Computed values

- α-AlF3(01-12) with one added AlF3 unit, reaction AlH2* + F* → AlH2F(g) at the added Al atom (originally bonded to 5 F), 1.92 nm² cell: ωB97M-V//r2SCAN+rVV10 (remark: not checked against measurements; a state may be metastable) desorption energy of the etch product 2.71 eV
- fluorinated (1̄11) facet of m-HfO₂ carrying 18.3 F per square nanometre, reaction Hf(CH3COO)2* + 2 F* → Hf vacancy + HfF2(CH3COO)2(g) at a top Hf atom (originally bonded to already come out onto the surface, 6.3 Å from its site, and has 6 F), with surface reconstruction, 1.31 nm² surface cell: rev-vdW-DF2//r2SCAN+rVV10 (remark: not checked against measurements; crowded by its periodic images; the surface has many rebuilt forms, and lower ones may exist; the surface is metastable, as it has a lower form) desorption energy of the etch product 2.99 eV